* Fe, (0001) film, about 8 Å thick: LDA+SOC (remark: doubtful) vacuum work function 5.54 eV
* PtSnTiS6 (space group R3), two-dimensional crystal, 1-layer slab: DFT-LDA directional harmonic mean hole mass ⟨1/mh*⟩⁻¹ 0.467 m₀
* Al5CoTi (space group P4/mmm), V_Ti^{0} defect, 28 atoms per supercell: SCAN D(E) averaged from about 0.4 eV below to about 0.4 eV above EF 0.368 states/eV per atom
* Zn5AgSc4 (space group P4/mmm), (110)-oriented surface, 6.9 Å thick film: HSE06 hybrid DFT computed E_gap 0.00 eV
* AlGa2N3 (space group Pm), V_Ga^{0} defect (site 1 of 4), 48-atom cell, chemical potentials of the pure elements: DFT (PBEsol) formation energy E_f 7.61 eV
* NiCu3 (space group P-6m2), (11-20) surface, 6.2 Å film: PET-OMat-S (machine-learned potential) γ_surf 1.87 J/m^2
* Sc12FeAl3 (space group P4/mmm), neutral Fe-on-Sc antisite (site 2 of 5), 32-atom cell, from the pure elements: optB88-vdW (remark: doubtful: it includes the strain energy of another functional's geometry) formation energy E_f 0.86 eV
* AlInSe2 (space group P-1), (100)-oriented surface, 4.9 Å thick film: r2SCAN meta-GGA ionization potential (IP) 5.32 eV
* Pd4AuSn (space group C2/m), (110) surface, 3.6 Å film: PET-MAD-S 1.6 (machine-learned potential) γ_surf 1.52 J/m^2
* Ga3Zn3Mg10 (space group P-62m), Cu_Mg defect (next to 3 Ga, 2 Mg and 3 Zn), 1 of 20 replaced: DFT (PBEsol) (remark: doubtful) substitutional energy 0.08 eV
* AuRhNb6 (space group Pm-3), Pt_Au defect, 1 of 4 replaced: PET-OMat-S (machine-learned potential) substitutional energy -1.45 eV
* Nb2Se3Te (space group P-6m2), Cl_Te defect, 1 of 6 replaced: HISS D(E) averaged from about 0.4 eV below to about 0.4 eV above EF 0.612 states/eV per atom
* GeSiCSn (space group I2_12_12_1), N_C defect, 1 of 8 replaced: r2SCAN meta-GGA unit-cell edge length a 5.108 angstrom, b 5.333 angstrom, c-axis length 10.55 angstrom, average nearest-neighbor distance at the 2-coordinate dopant site 1.764 angstrom, change in cell volume per atom 0.252 %
* NaLiZnSe2 (space group C2/m), (010) surface, 4.0 Å film: HSE12+SOC computed E_gap 3.61 eV
* Mo5Ir4Rh (space group P4/mmm): DFT (PBEsol) single-crystal elastic constant C33 549.9 GPa, single-crystal elastic constant C44 229.3 GPa, Poisson's ratio νH in the Hill approximation 0.265, longitudinal sound velocity vl (polycrystalline) 6.100 km s⁻¹, vt (polycrystal) 3.447 km s⁻¹, elastic-constant Debye temperature TD 468.2 K
* Ta3TiO6 (space group R-3), Cl_O defect (4-fold site), 1 of 24 replaced: r2SCAN+D3(BJ)-ATM computed largest eigenvalue gap in the neighborhood of the Fermi level 0.519 eV, computed energy gap between occupied and unoccupied states 0.000 eV
* CaAs2 (space group Pnma), (010)-oriented surface, 5.7 Å thick film: DFT (PBEsol) γ_surf 0.85 J/m^2
* Ca2Hf2Ge2O9Cl (space group P1), close pair: MS0 (remark: doubtful: it includes the strain energy of another functional's geometry) E_int of the pair (< 0 for attraction) -3.022 eV
* MoCuAl4 (space group P4/mmm), Mn substituting for Cu, 1 in 4: PBEsol+DMFT largest long-lived d-shell local moment in the paramagnetic state 2.789 Bohr magnetons, maximum instantaneous local moment of a d shell 3.046 Bohr magnetons
* Ge2MnSe4 (space group R-3m), Fe_Mn defect, 1 of 4 replaced: rVV10 (remark: doubtful) D(E) averaged from about 0.4 eV below to about 0.4 eV above EF 0.419 states/eV per atom, spin polarization near the Fermi level 12.95 %, total magnetic moment per cell 7.89 Bohr magnetons, maximum spin magnetic moment on a single atom 3.209 Bohr magnetons
* Sr2CN2F2 (space group P-3m1), (11-20)-oriented surface, 6.0 Å thick film: r2SCAN+D4 γ_surf 0.69 J/m^2
* Hf3Ba3As5P (space group Cm): r2SCAN meta-GGA D(E) averaged from about 0.4 eV below to about 0.4 eV above EF 0.147 states/eV per atom, modulus of rigidity (Hill average) 44.23 GPa, Young's modulus (Voigt–Reuss–Hill average) 109.7 GPa, alloy formation enthalpy from the R-3m parent compounds BaHfAs2 and BaHfP2 1.402 meV atom⁻¹, Poisson's ratio νH in the Hill approximation 0.240, longitudinal sound velocity vl (polycrystalline) 4.261 km s⁻¹
* In10Sn4Bi (space group I4/m): DFT (PBEsol) lowest zone-centre optic mode frequency (negative when imaginary) 19.55 cm^-1
* ZrTi2Sn2S10 (space group C2/m), sheet, 2 layers: SOGGA ionization potential (IP) 6.30 eV